First-principles data

Calculations on a magnesium-on-titanium substitution (MgTi) in rutile (TiO2) (net spin 0 μB at charge 0 and 1 μB at charge -1, in a metastable form at charge -1) with HISS (remark: the same atoms are lower as another defect; one charge is never the lowest (negative U); depends on the cell's size; the host also self-traps holes; such values missed their lab check) yield a vertical emission energy for recombination of a valence band hole with the defect in charge state -1 of 2.12 eV.
With DFT (r2SCAN), we obtain for Ga on Hf's site next to a vacancy of O in HfZrO4 (Pc) (on the O site with 2 Hf + 1 Zr neighbours at a mean 2.11 Å, net spin 1 μB at charge -2 and 0 μB at charge -3) (remark: it has rearranged away from the named sites; the host also self-traps holes; such energies were too low in their lab check) a vertical emission energy for recombination of a valence band hole with the defect in charge state -3 of 3.60 eV.
With DFT (r2SCAN), we obtain for a copper-on-tin substitution (CuSn) in rutile SnO2 (#136) (net spin 3 μB at charge 0 and 2 μB at charge -1) (remark: the spin is unsure; such energies were too low in their lab check) a vertical emission energy for recombination of a conduction band electron with the defect in charge state 0 of 1.22 eV and a vertical photoionisation energy for hole release from charge state 0 of 0.55 eV.
Calculations on Ca on Hf's site next to interstitial F in monoclinic HfO2 (P21/c) (net spin 1 μB at charge -2 and 0 μB at charge -3, in a metastable form at charge -3) with hybrid DFT (HSE06) (remark: one charge is never the lowest (negative U); such energies were too low in their lab check) yield a vertical emission energy for recombination of a conduction band electron with the defect in charge state -2 of 1.55 eV and a vertical optical ionization energy, electron to the conduction band, initial charge state -3 of 4.91 eV.
Calculations on the vacancy–gallium complex (VSi–GaSi) in 4H-SiC (#186) (on the hexagonal site of Si and the hexagonal site of Si, net spin 2 μB at charge -1 and 3 μB at charge -2) with HISS (remark: the same atoms are lower as another defect; the spin is unsure; may be a broken-symmetry spin state; the pair isn't bound at some charges; such values missed their lab check) yield a vertical emission energy for recombination of a conduction band electron with the defect in charge state -1 of 1.22 eV, a vertical optical ionization energy, electron to the conduction band, initial charge state -2 of 1.74 eV, a vertical emission energy for recombination of a valence band hole with the defect in charge state -2 of 1.94 eV and a vertical photoionisation energy for hole release from charge state -1 of 2.47 eV.
Calculations on the germanium–aluminum complex (GeSi–AlSi) in low quartz (SiO2) (net spin 1 μB at charge 0 and 0 μB at charge -1) with HISS (remark: such values missed their lab check) yield a vertical emission energy for recombination of a conduction band electron with the defect in charge state 0 of 5.33 eV, a vertical optical ionization energy, electron to the conduction band, initial charge state -1 of 8.28 eV, a vertical emission energy for recombination of a valence band hole with the defect in charge state -1 of 0.69 eV and a vertical photoionisation energy for hole release from charge state 0 of 3.65 eV.